Calculated properties

NaAlWO5 [Cc]; DFT (r2SCAN); mean atomic volume: 12.5 A^3/atom